Relaxed structures from a DFT study of Ge on In's site at the P core of the 90° Shockley partial in InP (F-43m)

They can include metastable forms and reference structures, such as a clean host or a free molecule. Learned potentials proposed many of the starting structures, and made any amorphous part.

The defect in the dipole's cell (GeIn287P288, charge -1), relaxed in r2SCAN:
576
Lattice="20.4103 -20.5032 0.021 22.9027 20.5032 -0.0398 0 0 16.707" pbc="T T T"
P 21.22 -17.526 0.027
In 23.614 -16.666 0.024
P 16.279 -14.097 0.029
P 23.508 -14.106 0.011
In 18.695 -13.243 0.023
P 11.417 -10.687 0.035
P 18.672 -10.679 0.012
In 13.84 -9.81 0.011
In 21.085 -9.826 0.005
In 30.674 -6.517 0.005
In 8.949 -6.376 0.026
P 8.851 -3.82 0.026
In 3.958 -2.987 0.022
P 39.682 -0.434 -0.008
In 1.121 0.422 0.023
In 8.191 0.398 0.042
P 36.88 2.939 0.019
In 39.285 3.841 0.005
In 17.378 3.91 -0.014
P 31.892 6.331 0.034
P 24.6 6.419 -0.016
P 17.439 6.454 -0.006
In 34.317 7.225 0.018
In 19.829 7.295 -0.015
In 27.025 7.257 -0.009
P 19.834 9.846 -0.003
P 27.053 9.819 -0.006
In 15.038 10.633 0.016
In 22.233 10.699 -0.011
In 29.475 10.67 0.012
P 29.439 13.235 -0.005
P 22.175 13.254 -0.008
In 17.363 14.097 0.016
In 24.581 14.104 -0.012
P 24.447 16.658 -0.019
In 19.599 17.525 0.001
P 37.634 -3.858 0.063
Ge 32.989 -3.121 0.144
P 3.545 -0.447 0.081
In 37.228 0.367 0.083
In 31.891 3.743 0.09
P 14.998 13.179 0.067
In 14.545 0.595 0.192
P 33.642 -0.953 0.498
In 12.058 0.592 1.465
P 12.752 -3.725 1.933
In 12.669 -6.305 2.037
P 27.236 -3.876 2.042
P 30.004 -0.508 1.981
P 22.949 -0.425 2.042
In 25.398 0.44 1.967
P 11.429 3.036 2.015
P 25.712 2.988 2.043
In 28.174 3.807 2.046
In 6.757 3.888 2.039
In 13.79 3.942 2.042
In 9.065 7.273 2.026
P 17.625 -17.511 2.124
In 20.03 -16.656 2.118
P 19.915 -14.098 2.107
P 27.083 -14.067 2.068
In 15.025 -13.281 2.119
In 22.318 -13.247 2.099
P 15.034 -10.695 2.105
P 22.282 -10.687 2.09
P 29.447 -10.688 2.068
In 31.86 -9.913 2.078
In 10.216 -9.777 2.125
In 17.459 -9.828 2.103
In 24.68 -9.827 2.086
P 31.841 -7.378 2.079
P 17.514 -7.259 2.102
P 24.711 -7.272 2.078
P 10.229 -7.188 2.112
In 19.94 -6.403 2.09
In 27.11 -6.431 2.074
P 34.064 -3.903 2.123
P 5.219 -3.824 2.122
P 20.099 -3.841 2.09
In 22.525 -2.965 2.067
In 29.63 -3.034 2.059
In 15.278 -2.93 2.057
In 36.44 -2.853 2.104
P 15.906 -0.443 2.112
In 4.791 0.424 2.147
In 18.276 0.431 2.096
In 40.869 0.437 2.072
P 4.394 2.971 2.086
P 18.506 2.989 2.073
In 35.584 3.66 2.127
In 20.899 3.862 2.069
P 35.513 6.282 2.094
P 21.002 6.42 2.075
P 28.248 6.378 2.069
P 13.842 6.476 2.074
In 30.69 7.211 2.127
In 16.243 7.276 2.084
In 23.405 7.283 2.073
P 16.239 9.823 2.103
P 23.432 9.842 2.08
P 30.708 9.8 2.099
In 18.628 10.686 2.085
In 25.845 10.695 2.081
P 18.57 13.237 2.091
P 25.806 13.256 2.081
In 20.96 14.099 2.081
In 28.225 14.119 2.086
P 20.821 16.648 2.075
In 23.211 17.51 2.069
P 22.868 20.057 2.066
In 34.195 -6.463 2.153
In 7.643 -2.923 2.152
P 36.006 -0.371 2.168
P 33.073 2.769 2.182
P 7.245 -0.383 2.261
In 32.436 0.243 2.409
P 12.321 -0.424 3.855
In 28.831 0.419 4.014
P 30.637 -4.085 4.127
In 26.106 -2.989 4.134
In 11.642 -2.889 4.093
P 26.441 -0.444 4.112
In 37.383 0.44 4.079
P 14.926 2.972 4.115
P 7.879 3.1 4.149
In 10.269 3.935 4.114
In 24.507 3.857 4.135
P 10.261 6.478 4.116
P 21.23 -17.522 4.207
In 23.628 -16.667 4.199
P 16.297 -14.083 4.202
P 23.508 -14.111 4.187
In 25.902 -13.258 4.174
In 18.711 -13.236 4.194
P 11.419 -10.695 4.205
P 18.682 -10.677 4.186
P 25.851 -10.705 4.171
In 28.248 -9.881 4.16
In 13.831 -9.776 4.182
In 21.093 -9.826 4.179
P 21.139 -7.267 4.172
P 28.242 -7.34 4.16
P 13.858 -7.189 4.158
In 30.653 -6.603 4.167
In 16.307 -6.367 4.185
In 23.543 -6.4 4.164
In 9.027 -6.246 4.203
P 37.642 -3.857 4.154
P 16.43 -3.802 4.188
P 23.695 -3.845 4.15
P 9.063 -3.639 4.21
In 3.932 -2.997 4.201
In 18.896 -2.962 4.17
P 3.551 -0.452 4.192
P 19.357 -0.429 4.224
P 39.795 -0.429 4.202
In 1.145 0.429 4.179
In 14.717 0.399 4.189
In 21.787 0.442 4.156
P 29.365 2.933 4.156
P 22.086 2.994 4.151
P 36.909 2.981 4.218
In 17.311 3.84 4.153
In 39.313 3.862 4.175
P 31.896 6.286 4.22
P 17.406 6.4 4.17
P 24.615 6.42 4.153
In 34.315 7.215 4.172
In 12.657 7.289 4.162
In 19.8 7.264 4.162
In 27.038 7.274 4.151
P 12.643 9.829 4.164
P 19.818 9.821 4.169
P 27.078 9.845 4.163
In 15.036 10.668 4.18
In 22.217 10.684 4.168
In 29.504 10.719 4.175
P 14.999 13.217 4.204
P 22.164 13.24 4.171
P 29.506 13.303 4.168
In 17.376 14.102 4.172
In 24.568 14.093 4.168
P 24.429 16.646 4.163
In 19.614 17.525 4.159
In 32.924 -3.108 4.347
In 31.891 3.679 4.267
In 8.364 0.581 4.39
P 32.295 -0.629 5.012
In 10.85 0.584 5.656
P 30.225 -0.638 5.887
P 27.209 -3.893 6.236
P 20.105 -3.845 6.246
In 29.608 -3.119 6.203
In 22.529 -2.975 6.239
P 36.244 -0.46 6.179
P 22.938 -0.435 6.244
In 25.341 0.461 6.216
P 11.437 3.035 6.177
P 18.483 2.986 6.246
P 25.693 3.003 6.232
In 20.889 3.849 6.236
In 13.825 3.858 6.218
In 28.138 3.852 6.212
P 13.838 6.415 6.23
P 20.995 6.412 6.249
P 28.236 6.411 6.247
In 9.068 7.273 6.217
In 23.402 7.271 6.241
P 17.628 -17.507 6.311
In 20.036 -16.653 6.301
P 19.914 -14.095 6.287
P 27.085 -14.07 6.276
In 15.075 -13.223 6.286
In 22.32 -13.248 6.278
P 15.053 -10.654 6.269
P 22.281 -10.688 6.27
P 29.451 -10.683 6.252
In 31.854 -9.873 6.275
In 10.217 -9.777 6.288
In 17.478 -9.813 6.272
In 24.678 -9.828 6.256
P 17.527 -7.253 6.259
P 24.708 -7.273 6.254
P 31.849 -7.334 6.277
P 10.229 -7.188 6.287
In 34.234 -6.49 6.332
In 19.95 -6.401 6.258
In 27.111 -6.446 6.251
In 12.668 -6.305 6.27
P 5.195 -3.853 6.281
P 12.74 -3.72 6.274
In 36.526 -3.006 6.271
In 7.608 -2.93 6.277
In 15.246 -2.913 6.3
P 6.998 -0.44 6.324
In 4.63 0.418 6.317
In 18.118 0.439 6.298
In 40.946 0.452 6.272
P 4.384 2.977 6.275
In 35.671 3.845 6.299
In 6.758 3.881 6.265
P 35.56 6.408 6.275
In 30.681 7.233 6.277
In 16.224 7.273 6.252
P 16.226 9.826 6.267
P 23.427 9.83 6.254
P 30.705 9.815 6.264
In 18.622 10.676 6.254
In 25.841 10.679 6.252
P 18.57 13.227 6.254
P 25.795 13.239 6.254
In 20.961 14.097 6.261
In 28.212 14.096 6.25
P 20.819 16.649 6.251
In 23.214 17.515 6.256
P 22.944 20.071 6.268
P 34.192 -3.947 6.381
P 15.659 -0.376 6.413
P 33.248 2.916 6.394
In 33.918 0.436 6.714
P 10.578 -0.441 8.032
In 29.119 0.433 8.109
P 26.628 -0.431 8.22
In 25.898 -13.204 8.349
P 25.873 -10.654 8.346
In 28.277 -9.823 8.337
P 28.302 -7.269 8.339
P 13.892 -7.231 8.335
In 23.543 -6.398 8.342
P 30.793 -3.873 8.328
P 16.485 -3.841 8.344
P 23.695 -3.837 8.331
In 18.93 -2.983 8.343
In 26.102 -2.959 8.311
In 11.268 -2.91 8.266
P 19.358 -0.447 8.335
P 39.773 -0.446 8.348
In 21.759 0.448 8.314
In 37.377 0.399 8.257
P 7.936 2.975 8.331
P 22.071 2.996 8.329
P 29.399 2.972 8.275
P 15.006 3.107 8.329
In 10.296 3.888 8.276
In 17.375 3.918 8.337
In 24.491 3.866 8.318
P 10.256 6.437 8.297
P 24.599 6.422 8.336
P 17.434 6.465 8.343
In 12.657 7.248 8.316
In 19.827 7.301 8.338
In 27.024 7.261 8.34
P 12.647 9.789 8.324
P 27.052 9.822 8.346
In 22.229 10.698 8.345
P 29.439 13.234 8.346
In 24.579 14.1 8.347
P 24.443 16.654 8.348
P 21.232 -17.522 8.393
In 23.625 -16.659 8.383
P 16.284 -14.088 8.383
P 23.517 -14.099 8.368
In 18.702 -13.238 8.376
P 11.415 -10.668 8.387
P 18.675 -10.675 8.366
In 13.841 -9.802 8.363
In 21.088 -9.823 8.358
P 21.134 -7.261 8.352
In 8.948 -6.375 8.378
In 16.331 -6.395 8.353
In 30.703 -6.436 8.353
P 37.675 -3.912 8.368
P 8.85 -3.819 8.379
In 3.957 -2.991 8.384
In 1.164 0.429 8.424
In 8.189 0.399 8.398
P 36.893 2.939 8.383
In 31.886 3.767 8.417
In 39.303 3.854 8.362
P 31.889 6.349 8.376
In 34.311 7.25 8.359
P 19.826 9.853 8.35
In 15.035 10.647 8.365
In 29.476 10.668 8.356
P 14.994 13.195 8.411
P 22.17 13.253 8.353
In 17.383 14.048 8.351
In 19.629 17.5 8.352
P 3.574 -0.448 8.457
In 14.546 0.595 8.546
In 33.198 -3.078 8.577
P 33.948 -0.615 9.189
In 12.059 0.592 9.818
P 35.974 -0.612 10.157
P 12.752 -3.723 10.286
P 30.002 -0.499 10.279
In 25.382 0.445 10.311
P 27.084 -14.066 10.423
P 22.283 -10.686 10.443
P 29.445 -10.688 10.421
In 31.855 -9.909 10.425
In 24.681 -9.825 10.437
P 31.84 -7.373 10.422
P 24.715 -7.269 10.429
In 19.94 -6.403 10.442
In 27.114 -6.425 10.419
In 12.67 -6.302 10.391
P 27.223 -3.867 10.401
P 20.1 -3.842 10.443
In 22.527 -2.966 10.419
In 29.62 -3.041 10.401
In 15.279 -2.929 10.411
P 22.94 -0.425 10.392
P 4.4 2.971 10.445
P 11.43 3.036 10.367
P 18.506 2.993 10.423
P 25.71 2.991 10.393
In 35.549 3.712 10.45
In 28.17 3.814 10.395
In 6.761 3.89 10.394
In 13.79 3.941 10.394
In 20.899 3.865 10.423
P 35.506 6.314 10.438
P 21 6.424 10.429
P 28.245 6.384 10.421
P 13.843 6.475 10.424
In 9.066 7.273 10.379
In 16.242 7.283 10.436
In 23.405 7.283 10.428
P 23.431 9.842 10.435
P 30.706 9.81 10.448
In 18.624 10.685 10.446
In 25.846 10.693 10.436
P 25.806 13.254 10.438
In 20.955 14.095 10.445
In 28.226 14.114 10.441
In 23.202 17.507 10.437
P 22.852 20.056 10.441
P 17.631 -17.508 10.483
In 20.039 -16.651 10.478
P 19.913 -14.095 10.462
In 15.028 -13.271 10.47
In 22.318 -13.244 10.453
P 15.034 -10.688 10.458
In 10.214 -9.769 10.48
In 17.46 -9.826 10.456
P 17.514 -7.257 10.455
P 10.229 -7.182 10.466
P 5.221 -3.828 10.48
In 36.505 -3.119 10.479
In 7.645 -2.925 10.509
P 15.907 -0.442 10.466
In 4.805 0.425 10.521
In 18.276 0.434 10.45
In 40.856 0.445 10.459
In 30.682 7.226 10.471
P 16.232 9.831 10.457
P 18.561 13.237 10.462
P 20.806 16.648 10.457
In 34.216 -6.537 10.553
P 7.255 -0.384 10.622
P 33.028 2.881 10.566
P 34.155 -4.004 10.728
In 32.315 0.411 10.865
P 12.323 -0.423 12.209
In 28.812 0.419 12.336
In 11.644 -2.889 12.447
P 23.505 -14.112 12.542
In 18.692 -13.252 12.548
In 25.898 -13.26 12.528
P 18.673 -10.69 12.539
P 25.846 -10.708 12.524
In 28.243 -9.886 12.512
In 13.831 -9.774 12.538
In 21.085 -9.834 12.532
P 21.134 -7.274 12.525
P 28.233 -7.345 12.509
P 13.858 -7.187 12.513
In 30.645 -6.616 12.511
In 16.308 -6.367 12.539
In 23.538 -6.404 12.514
P 30.625 -4.097 12.474
P 16.431 -3.802 12.542
P 23.69 -3.848 12.507
In 18.897 -2.961 12.523
In 26.099 -2.99 12.494
P 26.428 -0.443 12.453
P 39.558 -0.435 12.466
In 14.719 0.399 12.543
In 21.789 0.442 12.513
In 37.075 0.419 12.453
P 29.353 2.935 12.507
P 14.927 2.973 12.468
P 22.087 2.993 12.503
P 36.846 2.968 12.527
P 7.881 3.097 12.503
In 17.312 3.84 12.505
In 39.284 3.833 12.518
In 10.271 3.932 12.467
In 24.508 3.855 12.489
P 17.406 6.4 12.52
P 24.617 6.418 12.507
P 10.259 6.474 12.469
In 34.311 7.225 12.534
In 12.656 7.282 12.512
In 19.8 7.266 12.519
In 27.041 7.271 12.51
P 12.64 9.82 12.511
P 19.816 9.824 12.531
P 27.08 9.841 12.518
In 22.216 10.684 12.525
In 29.505 10.718 12.531
P 22.161 13.24 12.532
P 29.509 13.301 12.522
In 24.567 14.091 12.525
P 24.427 16.646 12.524
In 19.583 17.525 12.537
P 21.233 -17.524 12.563
In 23.63 -16.667 12.555
P 16.273 -14.108 12.553
P 11.419 -10.688 12.559
In 9.03 -6.247 12.559
P 37.622 -3.871 12.629
P 9.067 -3.641 12.565
In 3.931 -2.998 12.558
P 3.539 -0.454 12.552
P 19.359 -0.428 12.577
In 1.13 0.425 12.55
P 31.878 6.339 12.584
In 15.039 10.637 12.558
P 15 13.181 12.617
In 17.37 14.08 12.56
In 8.372 0.58 12.749
In 31.852 3.757 12.658
In 32.902 -3.133 12.8
P 32.201 -0.649 13.282
In 10.855 0.584 14.013
P 30.169 -0.656 14.222
P 11.439 3.034 14.532
P 17.6 -17.517 14.649
In 20.016 -16.668 14.646
P 19.899 -14.107 14.639
P 27.081 -14.076 14.629
In 22.306 -13.257 14.63
In 15.062 -13.238 14.644
P 15.048 -10.666 14.622
P 22.271 -10.696 14.623
P 29.442 -10.695 14.604
In 31.848 -9.903 14.624
In 10.219 -9.781 14.649
In 17.472 -9.821 14.626
In 24.669 -9.836 14.609
P 31.823 -7.366 14.625
P 17.525 -7.259 14.613
P 24.697 -7.281 14.606
P 10.23 -7.191 14.644
In 27.099 -6.459 14.599
In 19.948 -6.405 14.612
In 12.669 -6.306 14.625
P 5.2 -3.855 14.633
P 27.198 -3.905 14.599
P 20.103 -3.848 14.6
P 12.741 -3.72 14.628
In 29.597 -3.145 14.552
In 22.526 -2.976 14.596
In 7.611 -2.931 14.63
P 22.946 -0.437 14.599
P 36.085 -0.439 14.605
In 40.782 0.428 14.578
In 25.353 0.458 14.576
P 4.386 2.975 14.628
P 18.483 2.984 14.599
P 25.69 3.001 14.588
In 20.89 3.847 14.589
In 28.137 3.841 14.577
In 6.758 3.877 14.619
In 13.827 3.857 14.572
P 13.838 6.414 14.584
P 20.997 6.409 14.602
P 28.237 6.403 14.606
P 35.55 6.381 14.623
In 9.064 7.263 14.569
In 16.23 7.255 14.611
In 23.404 7.267 14.595
P 16.237 9.805 14.636
P 23.43 9.827 14.607
P 30.703 9.823 14.628
In 18.623 10.68 14.621
In 25.844 10.676 14.606
P 18.566 13.234 14.641
P 25.799 13.236 14.607
In 20.955 14.107 14.618
In 28.215 14.094 14.604
P 20.808 16.662 14.616
In 23.201 17.524 14.607
P 22.83 20.073 14.587
In 34.198 -6.523 14.728
In 36.423 -2.969 14.721
In 15.247 -2.913 14.653
P 7 -0.441 14.677
In 4.632 0.416 14.668
In 18.12 0.437 14.653
P 33.2 2.906 14.741
In 35.626 3.809 14.66
In 30.674 7.245 14.658
P 15.661 -0.375 14.768
P 34.077 -3.961 14.914
In 33.669 0.384 15.056
P 10.58 -0.442 16.387
In 29.147 0.412 16.499
In 11.269 -2.911 16.62
P 26.643 -0.437 16.581
P 29.401 2.956 16.637
In 10.296 3.887 16.63
In 25.89 -13.216 16.702
P 25.86 -10.667 16.699
In 28.263 -9.847 16.69
P 21.132 -7.264 16.706
P 28.269 -7.295 16.693
P 13.891 -7.237 16.689
In 16.33 -6.399 16.706
In 23.54 -6.401 16.698
P 30.786 -3.953 16.686
P 16.484 -3.844 16.698
P 23.692 -3.839 16.687
In 18.929 -2.984 16.697
In 26.099 -2.96 16.674
P 19.363 -0.449 16.689
In 21.766 0.444 16.669
P 7.937 2.974 16.684
P 22.071 2.994 16.683
P 15.006 3.107 16.684
In 24.491 3.863 16.677
P 10.256 6.435 16.651
In 12.657 7.243 16.671
P 12.647 9.785 16.679
